First-principles data

optB86b-vdW predicts that IrRuRh3NiAl6 (Fmmm, orthorhombic) (remark: doubtful: it includes the strain energy of another functional's geometry) has a mixing enthalpy with respect to Pmmm Ru2Rh3NiAl6 and Pmmm Ir2Rh3NiAl6 of -14.02 meV per atom.